DFT results

| Compound | Space group | System | Theory | Remark | Result |
|---|---|---|---|---|---|
| vanadium substituting for Mo next to a vacancy of Se in an isolated, free-standing 2H-MoSe2 monolayer | - | - | r2SCAN+rVV10 with spin–orbit coupling | such values missed their lab check | E(+/0) - E_VBM -0.25 eV; E_CBM - E(+/0) 1.71 eV; defect level ε(+1/0) with respect to the vacuum level -5.73 eV; E(0/-) - E_VBM 0.55 eV; E_CBM - E(0/-) 0.92 eV; defect level ε(0/-1) with respect to the vacuum level -4.93 eV |
| aqueous-phase scission of the germanium–oxygen bond in GeCl(OH)2-OGeH3 (a molecular model for GeO2) by the HF2⁻ ion | - | 3 further explicit waters, etchant at 1 mol/L, associative path | PBE0-D3(BJ)/SMD//B3LYP-D4 | this method missed its lab check | free energy of activation ΔG_act (25 °C, max. rise from reactants or any prior minimum) 31.4 kJ mol⁻¹; base-10 logarithm of the per-bond Eyring rate in s⁻¹ at 25 °C and an etchant concentration of 1 mol L⁻¹ 7.3 |
| quartz (silicon(IV) oxide) | P3_221 | H(i) defect, net spin 1 μB at charge 0 and 0 μB at charge -1 | DFT-HSE06 | one charge is never the lowest (negative U) | mass-weighted displacement ΔQ between charge states 0 and -1 4.39 amu^½ Å; maximum atomic displacement between charge states 0 and -1 0.61 Å |
| wurtzite Al0.67Sc0.33N with Ga on 16.7% of the cation sites | - | (0001) film at -1% biaxial strain, one quasi-random Al24Sc16Ga8N48 cell | DFT-PBEsol | not checked against measurements | c-axis longitudinal speed of sound under open-circuit conditions 8.18 km/s |
| amorphous In2O3 | - | O atom (bonded to 4 In at 2.07 to 2.33 Å), defect-free, quenched sample 1 | LAK on r2SCAN geometries | such values missed their lab check; a learned potential made the glass | ¹⁷O NMR quadrupolar coupling parameter C_Q -1.90 MHz |
| Al(CH3)2Cl_ads on tungsten (110) | - | - | detailed balance with unit sticking on r2SCAN+rVV10//rev-vdW-DF2 | the same calculation in rev-vdW-DF2 missed its lab check on binding energies; some starts fell apart, so it may be short-lived | log10 of the desorption rate constant in s⁻¹ at 200 °C -7.1; log10 of the desorption rate constant in s⁻¹ at 300 °C -2.8; log10 of the desorption rate constant in s⁻¹ at 400 °C 0.2 |
| hydroxylated m-ZrO2(-111) with 4.5 bridging OH/nm² | - | reaction O-H* + Zr(NMe2)4 → O-Zr(NMe2)3* + HNMe2 (Zr(NMe2)4 = tetrakis(dimethylamido)zirconium), 1.33 nm² cell, gas at 10 Pa | transition-state theory on optB88-vdW//r2SCAN+rVV10 | r2SCAN+rVV10 missed its lab check on sticking probabilities; a lower path may exist | log10 kr (reverse reaction, kr in s⁻¹) at 250 °C 6.3; log10 of the reactive uptake coefficient at 250 °C 0.0 |
| zinc blende gallium monoarsenide | F-43m | O(i) defect, in its lowest form at each charge | DFT-r2SCAN | - | lowest eigenvalue of the elastic dipole tensor in charge state 0 (positive for lattice expansion) 2.4 eV; median of the three elastic dipole tensor eigenvalues for the defect with charge 0 (positive when the crystal tends to expand) 2.6 eV; maximum eigenvalue of the elastic dipole tensor Pij for q = 0 (positive = expansive) 12.9 eV |
| β-Si3N4(0001) with 6.0 NH2 and 6.0 NH per nm² | - | band of the bend of NH bonded to two Si (one mode per cell) at the reacting site after the step N-MoF5* + N2H4 → N-MoF4(NHNH2)* + HF (earlier: MoF6 binds at N-H and loses F as HF; one surface proton had also moved), 1.5 nm² cell | rev-vdW-DF2 | such values missed their lab check in r2SCAN+rVV10; the product may have lower forms | harmonic frequency ω 1150 cm^-1 |
| polar orthorhombic (Pca21) ZrO2 with Y on 6.25% of the cation sites, compensating vacancies on 1.56% of the O sites and uncompensated vacancies on 3.12% of the O sites | - | stress-free, one quasi-random Zr30Y2O61 cell, uniform polarization reversal with oxygen crossing the cation planes, through Pbcm | r2SCAN+rVV10 | not checked against measurements | transition-state energy for polarization switching, relative to the initial polar state 123.6 meV per formula unit; energy of the switched state referenced to the as-built state, dopants staying on the same sites 20.4 meV per formula unit; half the switched polarization along c 66.9 μC cm⁻² |
| an extra H atom in amorphous Ni50Zr50 | - | mean over cells, most stable site half filled in equilibrium with ideal H2 gas | PBEsol on rescaled r2SCAN geometries | the same calculation in r2SCAN missed its lab check on diffusion barriers; the glass itself settled at a site, which makes this unsure; a learned potential made the glass | log10 of the gas pressure in bar at 25 °C -24.4; log10 of the gas pressure in bar at 100 °C -18.1; log10 of the gas pressure in bar at 400 °C -6.9 |
| the aqueous oxidation of the Ge-Si bond of Ge(OSiH3)2(SiH3)-SiH3 (a cluster model of SiGe under its native oxide) by H2O2 | - | 3 further explicit waters, etchant at 1 mol/L, multistep oxidation | PBE0-D3(BJ)/SMD//B3LYP-D4 | this method missed its lab check; ωB97M-V's barriers for Ge and SiGe are far above those from measured etch rates | free energy of activation ΔG_act (25 °C, max. rise from reactants or any prior minimum) 90.2 kJ mol⁻¹; base-10 logarithm of the per-bond Eyring rate in s⁻¹ at 25 °C and an etchant concentration of 1 mol L⁻¹ -3.0 |